Simulation summary

## bare amorphous Al2O3, surface Al atom (bonded to 3 O; 0.5 Å below the surface's top heavy atom)
HSE06 ΔSCF on r²SCAN+rVV10 geometries results
remark: one small patch, and a learned potential made the glass
core-level Al 2p3/2 binding-energy shift (relative to the substrate's own line): 0.02 eV

## bare NiAl(110) surface, surface Al atom (bonded to 6 Ni and 4 Al, and to C of the adsorbate; level with the adsorbate-free surface's top heavy atom) beside reacted GaEt3 (split into C4H10Ga (on Al and Ni) and C2H5 (on Al and Ni)), adsorbed at an areal density of 1.08/nm²
PBEsol ΔSCF on r²SCAN+rVV10 geometries results
remark: its lab check passed, but had no case like this; other products may be lower
core-level Al 2p3/2 binding-energy shift (relative to the substrate's own line): 0.07 eV

## bare AlN(101̄0) surface, surface Al atom (bonded to 3 N, and to C of the adsorbate; 0.1 Å below the adsorbate-free surface's top heavy atom) beside intact adsorbed CO, adsorbed at an areal density of 1.08/nm²
HSE06 ΔSCF on r²SCAN+rVV10 geometries results
remark: its lab check passed, but had no case like this
core-level Al 2p3/2 binding-energy shift (relative to the substrate's own line): 0.65 eV

## bare RuAl(110) surface, surface Al atom (bonded to 6 Ru and 2 Al, and to F of the adsorbate; 0.1 Å above the adsorbate-free surface's top heavy atom; one of 2 alike) beside intact adsorbed WF6, adsorbed at an areal density of 1.00/nm²
PBEsol ΔSCF on r²SCAN+rVV10 geometries results
remark: its lab check passed, but had no case like this; partly dissociated, with a bond stretched by over 18%; at best metastable, as a reacted form is lower
core-level Al 2p3/2 binding-energy shift (relative to the substrate's own line): 0.77 eV